{"formula": "baddeleyite-type hafnia", "case": "Ba_Hf-C_O pair, charge +1, spin 1/2, on the O site with 3 Hf at a mean 2.08 Å, about C1 symmetry, nucleus: C with 2 O at 1.40 to 1.42 Å and 2 Hf at 2.37 to 2.46 Å, part of the defect and with the most spin", "xc": "DD-PBE0 on HSE06 geometries", "remark": "this charge is never the stable one", "isotropic HFCC for ¹³C [MHz]": 105, "dipolar part of the ¹³C hyperfine interaction, (A∥ − A_iso)/2 [MHz]": 67.9, "Voronoi atomic spin population ρ [electrons]": 0.623}
{"formula": "encounter complex in the gas-phase protolytic reaction of MoO(CH3O)Cl3 with CH3OH yielding MoO(CH3O)2Cl2 and HCl", "case": "singlet", "xc": "ωB97X-D3(BJ)", "H–Cl distance (bond formed in the reaction) [angstrom]": 2.49, "Mayer bond order of the H–Cl bond formed in the reaction": 0.03}